Simulation summary

| Formula | Symmetry | System | Method | Result |
|---|---|---|---|---|
| Al2CuLiTe4 | I-4 | - | r2SCAN+rVV10 | lattice thermal conductivity along the a axis at 300 K from the Boltzmann transport equation with r2SCAN 7.00 W/(m K); κph(300 K) parallel to b from the Peierls–Boltzmann equation at the r²SCAN level 7.00 W/(m K); r2SCAN BTE lattice thermal conductivity along c at 300 K 7.30 W/(m K); phonon MFP at 50% of cumulative κL at 300 K from the Boltzmann transport equation with r2SCAN 148.2 nm; r2SCAN-BTE orientationally averaged lattice thermal conductivity at 300 K in the isotopically pure limit 7.27 W/(m K); four-phonon (4ph) share of scattering among the phonons responsible for heat transport at 300 K from the Peierls–Boltzmann equation in r2SCAN 15.8 % |
| TiNaKO3 | C2/c | - | hybrid DFT (HSE06) | calculated bandgap energy 5.5 eV |
| Mn2K3O8 | R-3m | - | r2SCAN+U | calculated bandgap energy 0.0 eV |
| ZnTiHfN | Cmcm | (150) facet | DFT (r2SCAN) | surface energy per unit area 1.8 J m⁻² |
| silicon monotelluride (SiTe) | R3m | temperature: 300 | Boltzmann equation in r2SCAN+rVV10 | mean relative phonon linewidth at 300 K (BTE, r2SCAN) 2.09 %; wave-like tunneling fraction of the lattice thermal conductivity at 300 K from the Boltzmann transport equation with r2SCAN 1.66 % |
| Ga2BaSiS6 | P1 | temperature: 90 | Boltzmann equation in the hybrid HSE06 | orientationally averaged κph at T = 90 K from the BTE with HSE06 force constants 2.48 W/(m K); HSE06 Boltzmann-transport lattice thermal conductivity κl along the poorest-conducting direction at 90 K 2.23 W/(m K); ratio of κL along the most conductive direction to that along the least conductive at 90 K (Boltzmann transport, HSE06) 1.24; mean relative phonon linewidth at 90 K (BTE, HSE06) 1.00 %; HSE06 BTE fraction of phonon thermal conductivity arising from intermode tunneling at 90 K 1.00 % |
| Bi3AsS3 | P2_1/m | - | r2SCAN+rVV10 | formation energy -0.3 eV per atom |
| Sb2Se | P-3m1 | - | r2SCAN+D4 | mean atomic volume 29 Å3/atom |